DFT results

[r²SCAN+rVV10] a CuInP2S6-type monolayer of CuYP2Se6, uniform polarization reversal at fixed lattice, starting with the dipole pointing up, s is the path length over all atoms (remark: not checked against measurements): ΔV at s = 0.23 Å (vacuum above minus vacuum below) = 0.34 V, ΔV at s = 0.48 Å (vacuum above minus vacuum below) = 0.29 V, ΔV at s = 0.69 Å (vacuum above minus vacuum below) = 0.24 V, ΔV at s = 1.04 Å (vacuum above minus vacuum below) = 0.14 V, ΔV at s = 1.5 Å (vacuum above minus vacuum below) = 0.07 V, ΔV at s = 1.8 Å (vacuum above minus vacuum below) = 0.00 V